Computed values

Formula & Space group & Case & Functional & Result \\
\hline
CoAl2O4 & Fd-3m & Ag substituting for Co, 1 in 8 & r2SCAN & lattice constant a 8.125 Å; mean dopant–neighbour distance over the 4 closest atoms 2.138 Å; per-atom volume change ΔV/V_0 1.270 % \\
Mg1 O4 Sn3 & Pmm2 & - & r²SCAN+D3(BJ) & lattice constant a 3.780 Å; b-axis lattice constant 7.610 Å; length of lattice vector c 4.752 Å \\